- In in place of one Al atom in the top plane of the Al-terminated NiAl(100) surface: RPBE on rescaled rev-vdW-DF2 geometries (remark: the same calculation in rev-vdW-DF2 missed its lab check on pure metals; run without spin, though it may be magnetic) energy of the impurity at this site relative to the same kind of site 5.7 Å deep (negative means more stable here) -1.62 eV